At the DFT-PBEsol level, Al2GdIn (space group P4/mmm, no. 123) shows a mean atomic volume of 20.7 Å³ per atom.